Computed values

| Crystal | Space group | System | Theory | Remark | Result |
|---|---|---|---|---|---|
| D019 MoCo3 | - | vanadium-on-cobalt substitution, 1/18 substitution | PBEsol+DMFT | - | maximum long-time d-shell magnetic moment in the paramagnetic phase 0.649 μB; largest instantaneous d-electron local moment 1.922 μB |
| orthorhombic yttrium ruthenium oxide YRuO3 | Pnma | - | DFT (PBEsol) | - | compression modulus 208 GPa |
| Zr4TaC4 | I4/m | (100) surface, 14.5 Å film | DFT (PBEsol) | - | E_surf 2.50 J m-2 |
| tetragonal magnesium bismuth nitride Mg4Bi2N | I4/mmm | (100) surface plane, t_film = 10.9 Å | DFT-LDA | - | electronic density of states near the Fermi level (within about 0.2 eV) 0.386 states/eV per atom |
| tetragonal Hf-V-Ru compound Hf5VRu4 | P4/mmm | - | N12 | not the ground state; doubtful | calculated bandgap 0.00 eV |
| fluorite NpO2 | - | tantalum-on-neptunium substitution, 1/8 substitution | DFT (PBEsol) | - | a-axis lattice constant 5.290 Å; average bond length at the dopant site (8 nearest neighbors) 2.144 Å; volumetric strain based on volume per atom -2.076 % |
| trigonal Rb2KAt3 | P-3m1 | - | HSE06 hybrid DFT | - | V/N 53.3 Å^3/atom |
| orthorhombic iridium zinc germanide Ir6Zn5Ge | Cmmm | (010) surface plane, t_film = 12.7 Å | HSEsol | doubtful: it includes the strain energy of another functional's geometry | E_surf 2.26 J m-2 |
| V7Ru5 | Cmmm | - | PET-MAD-S 1.6 (machine-learned potential) | - | formation energy from the elements -0.36 eV/atom |
| monoclinic yttrium iron carbide Y2FeC2 | C2/m | - | r2SCAN+rVV10 | - | V/N 15.7 Å^3/atom |
| orthorhombic Ir-Rh compound Ir5Rh3 | Cmmm | - | v2-sregTM | - | electronic density of states near the Fermi level (within about 0.4 eV) 1.098 states/eV per atom |
| TaVGe | P-62m | - | vdW-DF2 | - | electronic density of states near the Fermi level (within about 0.4 eV) 0.804 states/eV per atom; near-E_F spin polarization -10.99 %; maximum local spin moment 0.917 μB |